Simulation summary

## monoclinic SiO2 (space group C2, No. 5), neutral vacant O site (Va(O)) (site 5 of 5), 24-atom host supercell, O-rich regime
PBE results
remark: doubtful
defect formation energy: 5.14 eV

## hexagonal NaCuAs (space group P63/mmc, No. 194), neutral vacant Na site (Va(Na)), vs. pure elements, 24 atoms/cell
PBE results
defect formation energy: 2.00 eV

## stannite Cu2HgSiTe4, neutral Si on the Cu site (Si(Cu)), vs. pure elements, 32 atoms/cell
PBE results
defect formation energy: 2.33 eV

## monoclinic NbMoSe4 (space group Cm, No. 8), neutral Nb on the Mo site (Nb(Mo)), vs. pure elements, 36 atoms/cell
r²SCAN+D3(BJ) results
remark: doubtful: it includes the strain energy of another functional's geometry
defect formation energy: -0.73 eV

## cubic Zn4S3O (space group P-43m, No. 215), neutral vacant O site (Va(O)), vs. pure elements, 32 atoms/cell
PBE results
defect formation energy: 4.06 eV

## Sb2SeTe2, neutral Sb vacancy (next to 3 Se and 3 Te) in a sheet, 35-atom cell, from the pure elements
WC results
remark: doubtful: it includes the strain energy of another functional's geometry
defect formation energy: 1.82 eV

## orthorhombic perovskite BaTiO3, neutral vacant O site (Va(O)) (next to 1 Ti), vs. pure elements, 30 atoms/cell
revPBE results
remark: doubtful: it includes the strain energy of another functional's geometry
defect formation energy: 5.42 eV

## γ-InSe, neutral vacant Se site (Va(Se)) (site 1 of 2), 28-atom host supercell, Se-rich regime
LDA results
defect formation energy: 2.24 eV

## tetragonal TiVCN (space group P4/mmm, No. 123), neutral vacant N site (Va(N)), vs. pure elements, 32 atoms/cell
r2SCAN results
defect formation energy: 2.73 eV

## rock salt SnSb, neutral vacant Sn site (Va(Sn)), 32-atom host supercell, Sb-rich regime
PBEsol results
defect formation energy: 1.26 eV

## Rb2Bi3 (space group Fmmm), neutral Rb vacancy (10-fold site), 30-atom cell, Bi-rich
SevenNet-l3i5 (machine-learned potential) results
remark: doubtful: it relaxed to a cell whose proportions differ from the given one's by over 8%
defect formation energy: 0.46 eV

## Nb2VCN2 (space group I4/mmm), neutral Nb vacancy, 30-atom cell, from the pure elements
LAK results
remark: doubtful: it includes the strain energy of another functional's geometry
defect formation energy: 0.65 eV

## CoCl2 (space group C2/m), neutral Cl vacancy, 36-atom cell, Co-rich
r2SCAN results
remark: doubtful: it includes the strain energy of another functional's geometry
defect formation energy: 1.35 eV

## Cd3Hg3SSe5 (space group P3m1), neutral S interstitial, 36-atom cell, from the pure elements
LDA results
remark: doubtful: it includes the strain energy of another functional's geometry
defect formation energy: 0.82 eV

## trigonal WMoSe2Te2 (space group P3m1, No. 156), neutral vacant Se site (Va(Se)) (next to 3 Mo), vs. pure elements, 24 atoms/cell
PET-OMat-S (machine-learned potential) results
remark: doubtful: it includes the strain energy of another functional's geometry
defect formation energy: 3.10 eV

## WMoTe4 (space group P-6m2), neutral W vacancy, 24-atom cell, from the pure elements
rev-vdW-DF2 results
defect formation energy: 2.37 eV

## rhombohedral RuAl (space group R-3m, No. 166), neutral vacant Al site (Va(Al)), 32-atom supercell at -1.5% equibiaxial strain parallel to (111), Ru-rich growth conditions
PET-OMat-S (machine-learned potential) results
defect formation energy: 2.51 eV

## InGa3Te2S2 (space group P3m1), neutral S-on-Te antisite (site 1 of 2), 32-atom cell, from the pure elements
r²SCAN+D3(BJ) results
defect formation energy: -0.83 eV

## orthorhombic Ga4P3As (space group Amm2, No. 38), neutral vacant Ga site (Va(Ga)) (next to 4 P), vs. pure elements, 32 atoms/cell
PBE results
defect formation energy: 4.21 eV

## orthorhombic NiSi (space group Pnma, No. 62), neutral Si on the Ni site (Si(Ni)), 32-atom host supercell, Ni-rich regime
PBE results
defect formation energy: 3.76 eV

## rhombohedral MgZnSi2O6 (space group R3, No. 146), neutral Zn on the Mg site (Zn(Mg)), vs. pure elements, 40 atoms/cell
MACE-MPA-0 (machine-learned potential) results
defect formation energy: 3.05 eV

## ZnZr2 (space group I4/mmm), neutral Zr vacancy, 27-atom cell, Zn-rich
LDA results
defect formation energy: 1.88 eV

## tetragonal KMnBi (space group P4/nmm, No. 129), neutral Bi on the Mn site (Bi(Mn)), vs. pure elements, 24 atoms/cell
PBEsol results
defect formation energy: 0.48 eV

## monoclinic In6NP5 (space group P2, No. 3), neutral vacant P site (Va(P)) (site 1 of 3), vs. pure elements, 24 atoms/cell
r2SCAN results
remark: doubtful: it includes the strain energy of another functional's geometry
defect formation energy: 2.70 eV

## B2 MnPd (space group Pm-3m, No. 221), neutral vacant Pd site (Va(Pd)), 32-atom host supercell, Pd-rich regime
PBE results
defect formation energy: 1.69 eV

## zinc blende AlP (space group F-43m, No. 216), neutral vacant P site (Va(P)), 54-atom host supercell, Al-rich regime
LDA results
defect formation energy: 3.01 eV

## trigonal NbWS3Te (space group P3m1, No. 156), neutral vacant Te site (Va(Te)), 24-atom supercell, +0.8% in-plane biaxial strain, (0001)-oriented in the ordered crystal's frame, pure-element reservoirs
PET-OMAD-S (machine-learned potential) results
remark: doubtful: it includes the strain energy of another functional's geometry
defect formation energy: 2.41 eV

## orthorhombic SnGeSi2O8 (space group Cmmm, No. 65), neutral Ge on the Si site (Ge(Si)), vs. pure elements, 24 atoms/cell
PBE results
defect formation energy: 2.81 eV

## monoclinic Zn5SSe2Te2 (space group Cm, No. 8), neutral Se on the Te site (Se(Te)) (site 1 of 2), vs. pure elements, 30 atoms/cell
PET-OMat-S (machine-learned potential) results
defect formation energy: -0.61 eV

## orthorhombic InAl3AsPSb2 (space group Pmm2, No. 25), neutral Al on the In site (Al(In)), vs. pure elements, 32 atoms/cell
r2SCAN results
defect formation energy: -0.34 eV

## monoclinic Ti3NbB4 (space group Pm, No. 6), neutral vacant B site (Va(B)) (site 1 of 4), 32-atom supercell, -2.4% in-plane biaxial strain, (010)-oriented in the ordered crystal's frame, pure-element reservoirs
PBEsol results
remark: doubtful: it includes the strain energy of another functional's geometry
defect formation energy: 3.23 eV

## Ge4SnSiN8 (space group R3m), neutral Ge vacancy (4-fold site), 28-atom cell, from the pure elements
AM05 results
remark: doubtful: it includes the strain energy of another functional's geometry
defect formation energy: 8.28 eV